Computed values

Task: estimate the optB88-vdW result for PtAgCu2 in Cmmm.
Answer: E_form -0.06 eV per atom

Q: What does r2SCAN give for Ba2Bi2O2Te3 in C2/m?
A: The hole effective mass (harmonic mean over directions) is 0.338 m_0.

Task: estimate the SevenNet-l3i5 (machine-learned potential) result for CoNiCu4 in P4/mmm.
Answer: average volume per atom 11.6 Å³ per atom

Q: What does rVV10 give for Cu2CrS4 in P-42m (+1% biaxial strain in the (001) plane) (remark: without LO-TO splitting)?
A: The highest Γ-point phonon frequency is 449 cm-1.